Calculated properties

- monoclinic TaRuSi(010) surface (P21/m, no. 11), film thickness 7.4 Å: r²SCAN+SOC DOS within ~0.2 eV of E_F 0.624 states/eV per atom
- hexagonal PuCl3(0001) surface (P63/m, no. 176), film thickness 8.3 Å: DFT (PBEsol) (remark: doubtful) DOS within ~0.2 eV of E_F 1.910 states/eV per atom, degree of spin polarisation around E_F 100 %
- tetragonal ZrNbSb (I4/mmm, no. 139): r2SCAN meta-GGA DOS within ~0.2 eV of E_F 0.537 states/eV per atom
- tetragonal YGeS(100) surface (I4/mmm, no. 139), film thickness 7.5 Å: rev-vdW-DF2 DOS within ~0.2 eV of E_F 0.456 states/eV per atom
- rhombohedral ordered Ag3In0.5Al0.5(11-20) surface (R-3, no. 148), film thickness 11.5 Å: SOGGA DOS within ~0.2 eV of E_F 0.276 states/eV per atom
- monoclinic NbWS3Se (Pm, no. 6), sheet, 2-layer slab: HSE06+D3(BJ) DOS within ~0.2 eV of E_F 0.310 states/eV per atom
- cubic IrSn2(311) surface (Fm-3m, no. 225), film thickness 9.6 Å: WC DOS within ~0.2 eV of E_F 0.625 states/eV per atom
- monoclinic Ge6SiC(010) surface (Cm, no. 8), film thickness 5.6 Å: optB88-vdW DOS within ~0.2 eV of E_F 0.332 states/eV per atom
- Cu4As (I4/m), (101) surface, 9.3 Å film: DFT (PBEsol) DOS within ~0.2 eV of E_F 0.272 states/eV per atom
- tetragonal YZn2Ga2(100) surface (I4/mmm, no. 139), film thickness 8.1 Å: r2SCAN meta-GGA DOS within ~0.2 eV of E_F 0.365 states/eV per atom
- FeSi (Pm-3m), (110) surface, 13.5 Å film: HSE06 hybrid DFT DOS within ~0.2 eV of E_F 0.198 states/eV per atom
- cubic TiAl3(111) surface, film thickness 6.8 Å: rev-vdW-DF2 DOS within ~0.2 eV of E_F 0.568 states/eV per atom